Calculations on CoNi4Cu5 in C2/m with r2SCAN yield a DOS within ~0.2 eV of E_F of 0.744 states/eV per atom, an electron spin polarization in an energy window around E_F of -58.15 % and a highest spin moment of any atom of 2.072 μB. Calculations on substitutional yttrium on the lanthanum site (Y_La) (site 2 of 2) in La3Co2Ni4 in No. 12 (site fraction 1/9) with PBEsol yield a ΔE_sub of -0.27 eV. Calculations on a sheet of Bi2In2Sb2Te9 in C2/m (1 layer) with SOGGA (remark: doubtful: it includes the strain energy of another functional's geometry) yield an E_form of -0.14 eV atom⁻¹. With HISS, we obtain for a (110) film of Sr2Au2Bi (about 14 Å thick (on the ordered crystal's own axes), with La for the outermost Sr) a DOS within ~0.2 eV of E_F of 0.364 states/eV per atom. Calculations on the (001) surface of CrRu2 in C2/m (6.0 Å film) with BEEF-vdW (remark: doubtful: it includes the strain energy of another functional's geometry) yield a surface energy of 3.03 J/m². With r2SCAN, we obtain for a neutral tellurium monovacancy (V_Te) (site 2 of 2) in La6Ge2AsTe3 in No. 2 (cell size N_atoms = 36) an average outward displacement of the defect's nearest neighbors of 0.023 Å and a largest displacement of a host atom of 0.042 Å. Calculations on ordered ZnTe0.6Se0.4 in No. 5 with evGW0@PBEsol yield a theoretical VBM–CBM gap of 2.35 eV. With r²SCAN+D3(BJ)-ATM, we obtain for a (110) slab of NaO in No. 64 (film 8.6 angstroms in thickness) an E_vac − E_CBM of 0.92 eV. Calculations on a (110) slab of Cs2NbBr2I4 in No. 12 (film 13.6 angstroms in thickness) with TM yield a DOS within ~0.2 eV of E_F of 1.211 states/eV per atom. With PBEsol, we obtain for the (110) surface of L10 NiFe in P4/mmm (8.7 Å film) a ⟨d_NN⟩ of 2.449 Å, a slab thickness d between the centres of the outermost atoms of 7.014 Å and a separation of the closest pair of atoms of 2.430 Å. Calculations on substitutional tin on the zirconium site (Sn_Zr) in Zr3O in No. 167 (site fraction 1/24) with PBEsol yield a ΔE_sub of 0.46 eV. With r2SCAN, we obtain for a (110) slab of Ti4CoZn3 in No. 123 (film 4.3 angstroms in thickness) a DOS within ~0.2 eV of E_F of 0.711 states/eV per atom, an electron spin polarization in an energy window around E_F of 15.03 % and a highest spin moment of any atom of 1.227 μB. Calculations on CrPt2Al in No. 123 with r²SCAN-L (remark: doubtful: it includes the strain energy of another functional's geometry) yield an E_form of -0.61 eV atom⁻¹. With PBEsol, we obtain for a (100) slab of ordered PdSe0.5S1.5 in No. 4 (film 17.3 angstroms in thickness) an electron work function of 4.62 eV. With TM, we obtain for the (100) surface of Ti3Al in Pmmn (9.2 Å film) (remark: doubtful: it includes the strain energy of another functional's geometry) a surface energy of 2.29 J/m². With OFR2, we obtain for PbCrO4 in No. 88 a hole eff. mass (directional harmonic avg.) of 0.961 m_e.